Compound & Symmetry & System & Method & Computed band gap [eV] & experiment \\
\hline
ordered Ga0.25Al0.75P0.75Sb0.25 & Pmm2, no. 25 & - & evGW0@r2SCAN & 1.58 & - \\
Hf3PtRu2 & P4/mmm, no. 123 & - & hybrid DFT (HSE06) & 0.00 & - \\
Ac2Br2SSe & P-4m2, no. 115 & under biaxial strain of +0.5% in the (001) plane & hybrid DFT (HSE06) & 3.85 & - \\
I8BrCl3 & P1 & -2.25% biaxial strain in the (100) plane & r2SCAN+D3(BJ) & 1.62 & - \\
Ag2S & Cmcm, no. 63 & - & Hartree-Fock & 8.28 & Ag2S (monoclinic, P21/c): band gap 1.0 eV \\
cubic F2Pb & - & - & hybrid DFT (HSE06) & 5.74 & band gap 5.0 eV (cubic) \\
Pt2Se5TaTe & Cm, no. 8 & - & HSE06+D3(BJ) & 0.00 & - \\
PbSSe4Zn4 & R3m, no. 160 & - & HSE12s & 1.16 & - \\
AlTi & Pm-3m, no. 221 & in the unit cell of FeAl & DFT (PBEsol) & 0.00 & unstrained AlTi (phase not stated): band gap 0 eV (metallic, no gap) \\
CuGaHg2S4 & I-4, no. 82 & - & DFT (r2SCAN) & 0.18 & - \\
ordered Al0.5Ga0.5N & Cmmm, no. 65 & - & hybrid DFT (HSE06) & 4.21 & - \\
Ag4Br5Na & I4/mmm, no. 139 & under biaxial strain of +1.6% in the (001) plane & DD-RSH-CAM & 3.40 & - \\
ordered In0.4Ga0.2Al0.4As & I-4m2, no. 119 & in the unit cell of In2GaAl2P5 & TPSSh & 1.72 & - \\
ordered Sn0.25Ge0.125Si0.625 & P3m1, no. 156 & +1.6% biaxial strain in (0001), no Poisson relaxation & DFT (PBEsol) & 0.00 & - \\
BiC2O6Sb & R3m, no. 160 & - & HSE06+D3 & 2.61 & - \\
InTiZr & I4mm, no. 107 & in the unit cell of ScZrIn & hybrid DFT (HSE06) & 0.00 & - \\